First-principles data

1. CrB-type TaB: RPBE (remark: not checked against measurements) λ 0.248, λtr along the a axis 0.241, transport electron-phonon coupling constant λtr along b 0.249, λtr along the c axis 0.241, logarithmic average phonon frequency ω_log 28.0 meV
2. CaNi₂Si in No. 194: r²SCAN (remark: not checked against measurements) λ 0.338, λtr along the a axis 0.344, λtr along the c axis 0.314, logarithmic average phonon frequency ω_log 19.6 meV
3. Pd₂B in No. 58: RPBE (remark: not checked against measurements) λ 0.317, λtr along the a axis 0.320, transport electron-phonon coupling constant λtr along b 0.341, λtr along the c axis 0.350, logarithmic average phonon frequency ω_log 13.6 meV
4. Mg2Cu3Si in P63/mmc: RPBE (remark: not checked against measurements) λ 0.215, λtr along the a axis 0.212, λtr along the c axis 0.197, logarithmic average phonon frequency ω_log 21.4 meV
5. MAX-phase V₂GaC: RPBE (remark: not checked against measurements) λ 0.284, λtr along the a axis 0.319, λtr along the c axis 0.298, logarithmic average phonon frequency ω_log 29.9 meV
6. Ir₂P in No. 225: r2SCAN + spin-orbit coupling (remark: not checked against measurements; the lattice has imaginary phonons at 295 K in one or more functionals) λ 0.264, λtr 0.241, logarithmic average phonon frequency ω_log 15.9 meV
7. C49-TiSi₂: RPBE (remark: not checked against measurements) λ 0.183, λtr along the a axis 0.176, transport electron-phonon coupling constant λtr along b 0.185, λtr along the c axis 0.177, logarithmic average phonon frequency ω_log 30.5 meV
8. Ca₂MgPt₂ in No. 71: GGA-PBEsol (remark: not checked against measurements) λ 0.201, λtr along the a axis 0.197, transport electron-phonon coupling constant λtr along b 0.217, λtr along the c axis 0.184, logarithmic average phonon frequency ω_log 12.8 meV
9. L12 TiIr₃: GGA-PBEsol (remark: not checked against measurements) λ 0.394, λtr 0.409, logarithmic average phonon frequency ω_log 17.6 meV
10. FeSi-type PdAl: GGA-PBEsol (remark: not checked against measurements) λ 0.195, λtr 0.199, logarithmic average phonon frequency ω_log 20.7 meV
11. FeB-type HfSi in Pnma: GGA-PBEsol (remark: not checked against measurements) λ 0.140, λtr along the a axis 0.140, transport electron-phonon coupling constant λtr along b 0.143, λtr along the c axis 0.137, logarithmic average phonon frequency ω_log 20.5 meV
12. OsSi in No. 221: GGA-PBEsol (remark: not checked against measurements) λ 0.175, λtr 0.159, logarithmic average phonon frequency ω_log 16.3 meV
13. L10 PdZn in No. 123: r²SCAN (remark: not checked against measurements) λ 0.177, λtr along the a axis 0.178, λtr along the c axis 0.212, logarithmic average phonon frequency ω_log 13.2 meV